* cubic vacancy-ordered double perovskite Rb<sub>2</sub>SnI<sub>6</sub>: DFT-PBEsol (remark: doubtful) elastic modulus C<sub>11</sub> 12.26 GPa, elastic modulus C<sub>12</sub> 12.17 GPa, elastic modulus C<sub>44</sub> 7.64 GPa, arithmetic mean of the Voigt and Reuss shear moduli 2.52 GPa, Hill-averaged Young's modulus 7.09 GPa, ν<sub>H</sub> 0.404
* Ag2NiSn [P4/nmm]: PET-OMat-S (machine-learned potential) elastic modulus C<sub>11</sub> 131.4 GPa, elastic modulus C<sub>12</sub> 58.32 GPa, elastic modulus C<sub>13</sub> 87.70 GPa, elastic modulus C<sub>33</sub> 79.66 GPa, elastic modulus C<sub>44</sub> 32.86 GPa